Simulation summary

DFT-PBEsol predicts that the $\mathrm{Pd_{Cu}}$ defect (14-fold site) in rhombohedral Cu-In compound Cu$_{17}$In$_2$ (space group R-3m) (1 out of 34) has a substitution energy of -0.63 eV.

DFT-PBEsol gives the $\mathrm{In_{Sn}}$ defect (8-fold site) in orthorhombic Rh-Sn compound Rh$_5$Sn$_3$ (space group Cmmm) (1 out of 12) a substitution energy of 0.45 eV.

optB88-vdW predicts that the $\mathrm{Mn_{Cu}}$ defect in orthorhombic Mg-La-Pt-Cu compound Mg$_4$La$_2$PtCu (space group Amm2) (1 out of 4) (remark: doubtful: it includes the strain energy of another functional's geometry) has a substitution energy of 1.44 eV.

MACE-MPA-0 (machine-learned potential) gives the $\mathrm{Si_{Al}}$ defect in orthorhombic zinc chromium aluminum sulfide (ZnCrAlS$_4$) (space group Imma) (1 out of 4) a substitution energy of 1.82 eV.